Calculated properties

With r2SCAN+rVV10, we obtain for PtTe₂Th₃ (131) in C2/m, #12 an electron work function of 3.2 eV.